Computed values

- N at the Mo(110)/TaN(0001) coincidence interface with Ta-terminated WC-type TaN, one solute per 1.05 nm² of interface, lattice-matched at 15:14 surface cells with a 0.4° twist, mismatch strain of 1.4% and -0.7% taken up by TaN: r2SCAN (remark: not checked against measurements; an idealized interface, with no sites tried inside the TaN; the host has moments that may be an artifact) free-surface segregation energy from an interstitial site in bulk Mo (negative if bound) (solute on the TaN fracture surface) -3.53 eV
- organosilicate glass (SiCOH) with one methyl group to each Si (modelled as Si22C22O33H66), one triplet O2 molecule, at one cell's bottleneck, centred 1.5 Å from the nearest atom of the undisturbed glass, closest contact O to H 2.47 Å: r2SCAN+rVV10 (remark: not checked against measurements; the glass is a bond-switching model; the search can miss sites where the gas takes an electron or reacts; the gas only turns or shifts at the saddle; the top is approximate, as no saddle converged) barrier to permeation (highest point of the easiest path through the glass, relative to the free gas) 0.06 eV, barrier to diffusion (highest point of the easiest path through the glass, relative to the lowest site) 0.32 eV, zero-point correction to the barrier to permeation 0.03 eV
- non-crystalline SiO2 with 4.1 surface OH groups per square nanometer, Hf(NO3)4 adsorbed, in-plane cell area 1.45 nm²: transition-state theory on r2SCAN+rVV10 (remark: not checked against measurements; one patch of a glass that a learned potential made; the slab has a lower form) Arrhenius activation energy of molecular desorption (250 °C) 1.48 eV, log10 of the prefactor of molecular desorption in s⁻¹ (250 °C) 20.7, log10 of the rate constant of molecular desorption in s⁻¹ (150 °C) 3.1, log10 of the rate constant of molecular desorption in s⁻¹ (250 °C) 6.4, log10 of the rate constant of molecular desorption in s⁻¹ (350 °C) 8.7, log10 of the rate constant of molecular desorption in s⁻¹ (450 °C) 10.3
- amorphous InGaZnO_x (In/Ga/Zn molar ratio 3/2/1), O vacancy (charge +1; the missing O was bonded to 1 In, 1 Ga and 1 Zn; nearest metals Ga at 1.9 Å, Zn at 2.5 Å, In at 2.6 Å, In at 3.1 Å and Ga at 3.4 Å): r2SCAN (remark: not checked against measurements; a learned potential made the glass; it may ionize in a larger cell; this form is never the stable one in HSE06) standard deviation of the whole ESR pattern from In, Ga and H hyperfine splittings 103.5 mT, standard deviation of the whole ESR pattern from In, Ga and H hyperfine splittings (without the nucleus that adds most) 28.2 mT, participation ratio of the spin (as a share of a cell of about 170 atoms) 0.031
- NiAl (nickel monoaluminide) (space group Pm-3m, No. 221), Pd_Al at the (110) APB, shift vector 1/2[1-11], laterally offset from the ideal fault structure: PBEsol on r2SCAN geometries (remark: not checked against measurements; the reference site may not be converged) segregation energy (on the site nearest the fault plane, negative if bound) -0.238 eV
- gas-phase formation of the bare Se⁺ ion via e⁻ + Se(SiH3) → Se⁺ + SiH3 + 2e⁻: PBE0-D3(BJ)//ωB97X-D3(BJ) (remark: not checked against measurements) thermochemical threshold energy at 0 K 12.90 eV
- pair of neutral N and Re atoms in vacuum, lowest-energy state found, with respect to the isolated atoms: scalar-relativistic r2SCAN (remark: not checked against measurements; lacks spin-orbit coupling, which matters here) interaction energy (1.4 Å apart) -2.897 eV, interaction energy (1.5 Å apart) -4.829 eV
- Nb on Se's site in free-standing monolayer 2H-WSe2: r2SCAN+rVV10+SOC (remark: such values missed their lab check) transition level above valence band (+1/0) 0.40 eV, transition level below conduction band (+1/0) 1.01 eV, transition level relative to the vacuum level (+1/0) -4.69 eV, transition level above valence band (0/-1) 1.55 eV, transition level below conduction band (0/-1) -0.14 eV, transition level relative to the vacuum level (0/-1) -3.54 eV
- isolated slab with 8 metal-atom layers built from bulk ferroelectric Pca21 Hf0.5Zr0.5O2 in the (110) orientation, polarization along the c axis, alternating Hf/Zr layers, coverage of 3 HCl per 37 Å² on each surface: LDA on r2SCAN+rVV10 geometries (remark: not checked against measurements; sensitive to the arrangement of H) magnitude of the difference between its faces' vacuum levels 0.01 eV
- hydroxylated monoclinic HfO2(-111), with 2.3 terminal OH and 2.3 bridging OH per nm², C atom (in C9H21O3Ti; bonded to H, O and 2 C; one of 3 alike) of the adsorbed product of the step O-H* + Ti(OiPr)4 → O-Ti(OiPr)3* + iPrOH, coverage 0.76 per nm²: r2SCAN ΔSCF on r2SCAN+rVV10 geometries (remark: not checked against measurements; the product may have lower forms) core-level C 1s binding-energy shift (relative to C bonded to H, O and 2 C in gaseous Ti(OiPr)4) -0.42 eV, initial-state part of the C 1s shift (relative to C bonded to H, O and 2 C in gaseous Ti(OiPr)4) 0.61 eV, final-state (screening) part of the C 1s shift (relative to C bonded to H, O and 2 C in gaseous Ti(OiPr)4) -1.03 eV
- H-terminated Si(100)-(2×1), one H per surface dimer atom, B2H6 adsorbed, in-plane cell area 1.18 nm²: transition-state theory on ωB97M-V//r2SCAN+rVV10 (remark: not checked against measurements) log10 of the rate constant of molecular desorption in s⁻¹ (150 °C) 12.6, log10 of the rate constant of molecular desorption in s⁻¹ (250 °C) 12.9
- bare Ru(0001), O atom (in C5O5W; bonded to C; one of 3 alike) of reacted W(CO)6 (split into C5O5W (on Ru) and CO (on Ru)), coverage 0.99 per nm²: r2SCAN ΔSCF on r2SCAN+rVV10 geometries (remark: its lab check passed, but had no case like this; other products may be lower) core-level O 1s binding energy (from the Fermi level, calibrated to one measured line) 532.05 eV